With r²SCAN, we obtain for Al-for-Ru substitution at the Σ5 (310)[001] symmetric tilt grain boundary in RuAl of CsCl type (on an Ru site 1.2 Å from the boundary plane, one antisite atom per 0.84 nm²) (remark: not checked against measurements) a solute segregation energy, referenced to a substitutional site in bulk RuAl (negative values favour segregation) of 0.63 eV.
With r²SCAN, we obtain for substitutional W on Al sites at the RuAl(110)/TaN(0001) interface (WC-type TaN, Ta-terminated) (solute on an Al site, 3.2 Å from the interface, 1.51 nm²/solute, 6:10 matched surface cells, rotated 24.7°, TaN strained by 1.6%/-0.5%) (remark: not checked against measurements; an idealized interface, with no sites tried inside the TaN) a solute segregation energy, referenced to a substitutional site in bulk RuAl (negative values favour segregation) of 0.14 eV.
Calculations on the P_Al substitutional defect at the coincidence interface between RuAl(110) and O-terminated SiO₂(0001) (α-quartz) (substituting on the most open Al site, one solute atom per 1.26 nm², matched at 10:6 surface cells, rotated by 0°, SiO₂ strained by 1.1% and -1%) with r²SCAN (remark: not checked against measurements; an idealized interface, with no sites tried inside the SiO2; the partner has distorted; may not be fully relaxed; the host has moments that may be an artifact; the interface was relaxed in a higher electronic state) yield a solute segregation energy, referenced to a substitutional site in bulk RuAl (negative values favour segregation) of -0.13 eV.